First-principles data

Al2In2P3Sb (Pmm2) was studied in rev-vdW-DF2, where its conduction-band effective mass equals 0.10 m_e.
AlB2AsPSb (Cm) was studied in r2SCAN meta-GGA (remark: doubtful), where its conduction-band effective mass equals 0.39 m_e.
Within DFT (PBEsol), Li2Ca2SeTeF2 (P4mm) is found to have a conduction-band effective mass of 0.37 m_e.
Within MS2, SrHOBr (P6_3mc) is found to have a conduction-band effective mass of 0.37 m_e.